ordered Zr0.25Ti0.75Si0.875Ge0.125 in Cm, #8
functional: r2SCAN+SOC
density of states within about 0.4 eV of the Fermi level: 0.367 states/eV per atom

ordered Ga0.2Al0.8As0.4Sb0.6 in R3m, #160, Zn substituting for Ga, 25% Zn doping
functional: PBEsol
remark: doubtful: the moment doesn't fit the electron count, so bands are partly filled on this k-mesh
net spin moment of the cell: 0.513 μB
largest spin moment on one atom: 0.044 μB

BaBi2O4 in R-3m, #166, two-dimensional (2D) nanosheet, layer count 2
functional: HSE06+D3
mean distance to the nearest neighbour: 2.187 Å
height between the outermost atoms: 17.02 Å
mean spacing of the layers: 10.38 Å

chalcopyrite AgAlS2 in I-42d
functional: r²SCAN
density: 3.903 g/cm³
mean distance to the nearest neighbour: 2.333 Å
lattice constant a: 5.723 Å
lattice constant c: 10.34 Å
mean distance from Al to its 4 nearest neighbours: 2.256 Å
measured: density 3.94 g/cm³ (chalcopyrite), a = 5.7, c = 10.26 Å (chalcopyrite, 298 K)

NiBi3 in Pnma, (010) surface, 8.2 Å film
functional: LDA
remark: doubtful: it includes the strain energy of another functional's geometry
surface energy: 0.67 J/m2

VPd2Zn(1 1 0) in P4/mmm, #123, film thickness 3.9 Å
functional: HSE03
calculated band gap: 0.00 eV

Cr2InTe4 in I41/amd, Sn substituting for Cr, 1 in 8
functional: PBEsol
lattice constant a: 8.303 Å
lattice constant c: 11.69 Å
mean distance from the doped site to its 6 nearest neighbours: 3.011 Å
change in volume per atom: 2.524 %

Ti5Ta3C4 in R3m, Sc substituting for Ti (site 1 of 3), 1 in 20
functional: r2SCAN-L
remark: doubtful: it includes the strain energy of another functional's geometry
substitution energy: 0.36 eV